Computed values

1. reaction Ru(Me-amd)2(CO)2* → Ru(Me-amd)2(CO)* + CO* on Ru(0001), Me-amd: N,N'-dimethylacetamidinate: RPBE//rev-vdW-DF2 (remark: this method puts whole depositions too far uphill) reaction energy (each species adsorbed separately) -0.91 eV
2. TaNCl* dissociation into TaCl* and N* on the N-terminated ε-TaN(101̄1) surface: RPBE//rev-vdW-DF2 (remark: this method puts whole depositions too far uphill) reaction energy (each species adsorbed separately) 0.86 eV
3. bare Pt(111), reaction Mo(cht)(CO)3 → Mo(cht)(CO)2* + CO* (Mo(cht)(CO)3 = tricarbonyl(cycloheptatriene)molybdenum), 1.07 nm² cell: r2SCAN+rVV10 (remark: not checked against measurements; its electronic state is in doubt) reaction energy (from the separated reactants to the adsorbed products, with the surface annealed) -4.25 eV
4. the reaction MoCl4* + B* → MoCl3* + BCl* on Mo(110): rev-vdW-DF2 (remark: this method puts whole depositions too far uphill) reaction energy (each species adsorbed separately) 0.94 eV
5. reaction Co(Me-amd)* + H* → Co* + HMe-amd* on Co/Si-terminated CoSi(100), HMe-amd: N,N'-dimethylacetamidine, Me-amd: N,N'-dimethylacetamidinate: r2SCAN+rVV10//rev-vdW-DF2 (remark: this method puts whole depositions too far uphill; the energy of spin polarization is rev-vdW-DF2's; the slab's lower magnetic state isn't used) reaction energy (each species adsorbed separately) 0.92 eV
6. Si(111) with a monolayer of H (one on each outermost Si atom), etch step (*Si)SiI3 → *SiI + SiI2(g) (SiI2 leaving), 1.15 nm² cell: HSE06-D3(BJ)//r2SCAN+rVV10 with a ωB97M-V cluster correction (remark: r2SCAN+rVV10 missed its lab check on desorption) reaction energy (to the separated products) 1.59 eV
7. amorphous TiO₂ surface with an OH density of 4.1 nm⁻², reaction O-H* + Hf(MeCp)2Me(OMe) → O-Hf(MeCp)2Me* + MeOH (Hf(MeCp)2Me(OMe) = methoxo(methyl)bis(methylcyclopentadienyl)hafnium), 1.46 nm² cell: optB88-vdW//r2SCAN+rVV10 (remark: not checked against measurements; one patch of a glass that a learned potential made) reaction energy (from the separated reactants to the adsorbed products) -1.62 eV, reaction energy (from the separated reactants to the separated products) -1.30 eV, desorption energy of the gaseous product 0.31 eV
8. the reaction MoF5* + SiCl3* → MoF4* + SiCl3F* on Si-terminated tetragonal MoSi2(112): rev-vdW-DF2 (remark: this method puts whole depositions too far uphill) reaction energy (each species adsorbed separately) 0.25 eV
9. otherwise clean Ge(001)-(2×1) surface, reaction SiH2* → SiH* + H* (decomposition of an adsorbed fragment; the group's H moves to a surface Ge atom that is bonded to its site) bridging neighbouring atoms of two dimers in one row (Ge and Sn), 2.56 nm² cell: HSE06-D3(BJ)//r2SCAN+rVV10 (remark: not checked against measurements; the initial surface has a lower form; the surface rearranged as it relaxed) reaction energy (to the product, at the best site found) -0.23 eV
10. H-terminated Si₀.₅Ge₀.₅(001)-(2×1) apart from the reaction site, pseudomorphically strained to Si (−2.0%), reaction Cl* + H* → HCl(g) (recombinative desorption) at neighbouring atoms of two dimers in one row (Si-Cl and Si-H), 2.36 nm² cell: rev-vdW-DF2//r2SCAN+rVV10 (remark: not checked against measurements; one random arrangement of the alloy) reaction energy (to the separated products) 3.15 eV, reaction energy (to the adsorbed products, before desorption) 2.87 eV, desorption energy of the gaseous product 0.28 eV
11. amorphous MoO3 with 4.1 OH per nm² (a model of molybdenum's native oxide), reaction MoCl5 → MoCl4* + Cl* at a full inhibitor layer of 3-hexyne (bound by hexyne + H* → C6H11*; 2.7 per nm²), less one molecule per cell,, 1.46 nm² cell: optB88-vdW//r2SCAN+rVV10 (remark: not checked against measurements; a product has no bond to the surface, and might desorb; one patch of a glass that a learned potential made) reaction energy (from the separated reactants to the adsorbed products) -1.78 eV
12. surface reaction CH₂N* → HCN* + H* on the Ni-terminated δ-Ni₂Si(100) surface (axes b < a < c): rev-vdW-DF2 (remark: not checked against measurements) reaction energy (each species adsorbed separately) 0.24 eV
13. densified amorphous SiO₂ network, reaction Si-O + H2O → Si-OH + H-O of one molecule with one Si-O bond, at one 1.62 Å bond picked as typical, with the attacked Si bonded to 4 O, and the leaving O to 2 Si at an angle of 137° to the bond: rev-vdW-DF2 on r2SCAN+rVV10 geometries (remark: the same calculation in r2SCAN+rVV10 missed its lab check on reaction energies; the glass is a bond-switching model; other bonds change too; the attacked bond doesn't fully break) reaction energy (from the free gas and the empty glass, negative if favourable) 0.89 eV
14. surface step Co(CH₂CHCH₂)(ads) → Co(ads) + CH₂CHCH₂(ads) on CoAl(110) with mixed Al/Co termination: r2SCAN+rVV10//rev-vdW-DF2 (remark: this method puts whole depositions too far uphill; the energy of spin polarization is rev-vdW-DF2's; the program warned about an electronic state; the slab's lower magnetic state isn't used) reaction energy (each species adsorbed separately) 0.14 eV
15. the reaction Rh(EtCp)(CO)* → Rh(CO)* + (EtCp)* on Rh(111): r2SCAN+rVV10//rev-vdW-DF2 (remark: this method puts whole depositions too far uphill; the slab's lower magnetic state isn't used) reaction energy (each species adsorbed separately) -0.14 eV
16. otherwise clean Si₀.₇₅Ge₀.₂₅(001)-(2×1) coherently strained to Si (−1.0% strain), reaction Cl* + H* → HCl(g) (recombinative desorption) at neighbouring atoms of two dimers in one row (Si-Cl and Si-H), 2.36 nm² cell: r2SCAN+rVV10 (remark: not checked against measurements; one random arrangement of the alloy) reaction energy (to the separated products) 2.65 eV, reaction energy (to the adsorbed products, before desorption) 2.24 eV, desorption energy of the gaseous product 0.41 eV
17. amorphous Si3N4 with 4.3 NH2 and 4.3 NH per nm², reaction [C5H7O2]* + Hf(NO3)4 → NO3* + [C5H7O2]Hf(NO3)3 at a full inhibitor layer of acetylacetone (enol) (bound by Hacac + NH2* → C5H7O2* + NH3; 3.4 per nm²), less one molecule per cell,, 1.16 nm² cell: rev-vdW-DF2//r2SCAN+rVV10 (remark: not checked against measurements; its edge-sharing tetrahedra may be unusually reactive; one patch of a glass that a learned potential made; the separated products may be too high; the slab has a lower form) reaction energy (from the separated reactants to the separated products) -0.51 eV
18. amorphous InGaZnO4, reaction Zn-O + HF → Zn-F + H-O of one molecule with one Zn-O bond, at one 1.99 Å bond picked as typical, with the attacked Zn bonded to 4 O, and the leaving O to 3 Zn and 1 In at angles of 107°, 108° and 126° to the bond: r2SCAN on r2SCAN+rVV10 geometries (remark: the same calculation in r2SCAN+rVV10 missed its lab check on reaction energies; a learned potential made the glass; other bonds change too; the search is unsure in glasses with a metal; the molecule falls apart with no barrier) reaction energy (from the free gas and the empty glass, negative if favourable) 0.26 eV
19. dissociation step AlH₂(N(CH₃)₃)(ad) → AlH₂(ad) + N(CH₃)₃(ad) on the Ir(111) slab: rev-vdW-DF2 (remark: this method puts whole depositions too far uphill; a bond is so stretched that an adsorbate may be little more than its pieces) reaction energy (each species adsorbed separately) 0.35 eV
20. CHCHCCHC* + O* -> CCHCCHC* + OH* on Ni (111): RPBE//rev-vdW-DF2 (remark: not checked against measurements) reaction energy (each species adsorbed separately) 0.38 eV
21. reaction SiI2* → SiI* + I* on Si-terminated ZrSi2(021) (axes c < a < b): RPBE//rev-vdW-DF2 (remark: not checked against measurements) reaction energy (each species adsorbed separately) -1.11 eV
22. *SiClN(C(CH₃)(NCH₃))(CH₃) dissociation to *Me-amd + *SiCl on the Si termination of IrSi(011) (unit cell with b < a < c), Me-amd: N,N'-dimethylacetamidinate: optB88-vdW//rev-vdW-DF2 (remark: not checked against measurements) reaction energy (each species adsorbed separately) 0.54 eV
23. reaction Ni(cyclo[CCHCHCHCH])* → Ni* + cyclo[CCHCHCHCH]* on Ni/Si-terminated NiSi(111): r2SCAN+rVV10//rev-vdW-DF2 (remark: this method puts whole depositions too far uphill) reaction energy (each species adsorbed separately) 0.24 eV
24. the reaction AlHCl2* → AlCl2* + H* on Al/Ir-terminated IrAl(110): r2SCAN+rVV10//rev-vdW-DF2 (remark: this method puts whole depositions too far uphill; a bond is so stretched that an adsorbate may be little more than its pieces) reaction energy (each species adsorbed separately) 0.07 eV